Calculated properties

| Formula | Symmetry | System | Functional | Remark | Isotropic component of the ¹⁷⁷Hf hyperfine tensor [MHz] | Dipolar ¹⁷⁷Hf hyperfine coupling constant T (A∥ = a_iso + 2T) [MHz] |
|---|---|---|---|---|---|---|
| monoclinic HfO2 | - | substitutional barium on the hafnium site, charge -1, spin 1/2, about C1 symmetry, nucleus: Hf with 7 O at 2.02 to 2.32 Å, 2.12 Å from the atom with the most spin | r2SCAN on HSE06 geometries | this charge is never the stable one; the isotropic part lacks core polarization | -7.33 | 1.48 |
| HfZrO4 | Pc | complex of substitutional tantalum on the hafnium site and substitutional yttrium on the hafnium site, polar orthorhombic phase, Hf and Zr in alternate (001) planes, charge +1, spin 1/2, about C1 symmetry, nucleus: Hf with 7 O at 2.09 to 2.28 Å, 2.12 Å from the atom with the most spin | DD-PBE0 on HSE06 geometries | a lower, rearranged state exists; the isotropic part lacks core polarization | -15.8 | -0.47 |